HSE06-D3(BJ)//r2SCAN+rVV10 with a ωB97M-V cluster correction gives the etch step (*O)SiF2(CH3) + HF(g) + NH3(g) → *OH + NH3(g) + SiF3(CH3)(g) (HF breaking the last Si-O back bond, with NH3 as the proton's relay) on OH-terminated SiO2(101) (α-cristobalite, single silanols, 4.9 OH nm⁻²) (cell area 1.63 nm²) (remark: not checked against measurements; a proton is already shared or passed in the adsorbed state) a co-adsorption energy of both molecules before reaction (negative if bound) of -1.61 eV.

r2SCAN+rVV10 predicts that the etch step *Ta + *OH + HF(g) + H2O(g) → *Ta-F + H2O(g) + H2O(g) (HF turning OH into H2O, with H2O as the proton's relay) on amorphous Ta2O5 surface with a coverage of 4.7 OH/nm² (at a site with one Ta that starts bonded to O at 1.88, O at 1.89, O at 1.90, O at 1.91 and O at 2.05 Å, 1.27 nm² cell) (remark: not checked against measurements; one patch of a glass that a learned potential made; the surface is metastable, as it has a lower form) has a co-adsorption energy of both molecules before reaction (negative if bound) of -1.58 eV, a reaction energy (from the separated reactants to the separated products) of -0.41 eV, a reaction energy (from the separated reactants to the separated products, at the best site found) of -0.57 eV and a reaction energy (from the separated reactants to the adsorbed products, before desorption) of -2.05 eV.

rev-vdW-DF2//r2SCAN+rVV10 gives the etch step (*Ge)(*GeH)(*Si)Si(OH) + HF(g) + HF(g) → (*Ge)(*GeH)(*Si)SiF + HF(g) + H2O(g) (HF replacing OH, with a second HF as the proton's relay) on Si0.5Ge0.5(100), with OH on each dimer's Si and H on its Ge, on alternate sides of the row (at a site where one Si atom starts bonded to O at 1.66, Si at 2.37, Ge at 2.39, Ge at 2.46 Å, 1.22 nm² cell) (remark: not checked against measurements; one random arrangement of the alloy) a co-adsorption energy of both molecules before reaction (negative if bound) of -1.07 eV, a reaction energy (from the separated reactants to the separated products) of -0.39 eV, a reaction energy (from the separated reactants to the adsorbed products, before desorption) of -1.16 eV and a desorption energy of both gaseous products of 0.77 eV.

HSE06-D3(BJ)//r2SCAN+rVV10 gives the etch step (*N)2SiF2 + HF(g) + H2O(g) → (*N)SiF3 + *NH + H2O(g) (HF breaking the Si-N back bond, with H2O as the proton's relay; once the site has reacted with 1 HF) on amorphous Si3N4 substrate covered with NH2 at 4.3 per nm² and NH at 4.3 per nm² (reacting Si: initial d(Si-F) = 1.59, 1.61 Å, d(Si-N) = 1.73, 1.75 Å, 1.73 Å bond broken, 1.16 nm² supercell) (remark: not checked against measurements; a proton is already shared or passed in the adsorbed state; one patch of a glass that a learned potential made; one site of one small amorphous model; the surface is metastable, as it has a lower form) a co-adsorption energy of both molecules before reaction (negative if bound) of -1.20 eV.

HSE06-D3(BJ)//r2SCAN+rVV10 predicts that the etch step (*N)(*O)2Si(OH) + H2O(g) + H2O(g) → (*N)(*O)Si(OH)2 + *OH + H2O(g) (H2O breaking the Si-O back bond, with a second H2O as the proton's relay) on amorphous Si2N2O surface with 1.7 NH2/nm², 3.4 OH/nm² and 3.4 NH/nm² (Si site with initial Si-O bond lengths of 1.62, 1.63 and 1.63 Å and Si-N of 1.71 Å, cleavage of the 1.63 Å bond, 1.18 nm² surface cell) (remark: not checked against measurements; one patch of a glass that a learned potential made; one site of one small amorphous model; the surface is metastable, as it has a lower form) has a co-adsorption energy of both molecules before reaction (negative if bound) of -1.48 eV and a reaction energy (from the separated reactants to the separated products, at the best site found) of -0.32 eV.

rev-vdW-DF2//r2SCAN+rVV10 predicts that the etch step *Al + *OH + HF(g) + NH3(g) → *Al-F + H2O(g) + NH3(g) (HF turning OH into H2O, with NH3 as the proton's relay) on hydroxylated α-Al2O3(1-102) slab with a terminal OH density of 4.1 nm⁻² and a bridging OH density of 4.1 nm⁻² (cell area 1.22 nm²) (remark: not checked against measurements) has a co-adsorption energy of both molecules before reaction (negative if bound) of -2.34 eV, a reaction energy (from the separated reactants to the separated products) of -0.21 eV, a reaction energy (from the separated reactants to the separated products, at the best site found) of -0.51 eV and a reaction energy (from the separated reactants to the adsorbed products, before desorption) of -2.75 eV.

HSE06-D3(BJ)//r2SCAN+rVV10 gives the etch step (*Ge)SiH2F + HF(g) + H2O(g) → *GeH + H2O(g) + SiH2F2(g) (HF breaking the last Si-Ge back bond, with H2O as the proton's relay) on Ge(111) surface with each topmost Ge atom bonded to one H atom (cell area 1.25 nm²) (remark: not checked against measurements) a co-adsorption energy of both molecules before reaction (negative if bound) of -0.71 eV, a reaction energy (from the separated reactants to the separated products) of -0.92 eV, a reaction energy (from the separated reactants to the adsorbed products, before desorption) of -1.41 eV and a desorption energy of both gaseous products of 0.49 eV.

rev-vdW-DF2//r2SCAN+rVV10 predicts that the etch step *GeF + *O + HF(g) + HF(g) → *GeF-F + *O-H + HF(g) (HF splitting its H-F bond over GeF and O, with a second HF as the proton's relay) on fluorinated rutile GeO2(110) slab with a terminal F density of 5.6 nm⁻² and a bridging F density of 5.6 nm⁻² (cell area 1.07 nm²) (remark: not checked against measurements; sensitive to the slab's thickness) has a co-adsorption energy of both molecules before reaction (negative if bound) of -0.64 eV.